β-SiC, iron interstitial defect (Fe_i), uncharged, 2 unpaired e⁻
functional: PBEsol (partly with r2SCAN force constants) + T-matrix and Boltzmann transport
remark: the same calculation in r2SCAN missed its lab check; leaves out scattering by the defect's spin or reorientation; may not be converged in the phonon mesh; rough, as it's largely extrapolated to long waves; from a small supercell, whose images affect the defect strongly; the force constants are rough
κ_ph (T = 300 K, n_def = 1 × 10²¹ cm⁻³): 75.7 W/m·K